We ran RPBE on an ordered alloy with Mn substituting for 1 of 8 Al atoms in AlN in P6_3mc (wurtzite-type, modeled with an uncharged Al7MnN8 cell in space group P3m1) and found that its mean lattice parameter ⟨a⟩ (host-cell basis) is 3.170 Å and its mean cell parameter c, normalised to the host cell is 5.049 Å.